c-boron nitride, substitutional Ta impurity at the B site, neutral defect with 2 unpaired electrons by HSE06 (remark: the force constants are rough) => Ta–N bond-stretching stiffness for each of the 4 N atoms closest to Ta 27.8 eV/Å²